Simulation summary

[MACE-MPA-0 (machine-learned potential)] ordered Hf0.5Ti0.5N in P-6m2: lowest zone-center optical phonon frequency (negative if imaginary) = 179.7 cm⁻¹
[DFT (PBE)] TlSbS3 in Pnma: formation energy per atom = -0.13 eV atom⁻¹
[PET-OMat-S (machine-learned potential)] Sr2SbVO6 in P4/mmm: lowest zone-center optical phonon frequency (negative if imaginary) = 79.37 cm⁻¹
[DFT (PBE)] ordered Ge0.5Si0.5O2 in P2_1, +0.75% shear strain between [001] and [010] (remark: doubtful): orientationally averaged effective hole mass (harmonic average) = 2.857 mₑ